First-principles data

amorphous LaAlO3 network, reaction Al-O + CH3OH → Al-OCH3 + H-O of one molecule with one Al-O bond, mean over 2 typical bonds; r2SCAN+rVV10 (remark: barely checked against measurements; a learned potential made the glass; probably about 0.2 eV too low, to judge by coupled cluster on molecules; the search is unsure in glasses with a metal; many such bonds gave no path; the molecule may have easier ways to react; at some sites the attacked bond doesn't fully break; at some sites a higher saddle may lie on the way); ETS (vs. free gas + empty glass) 2.97 eV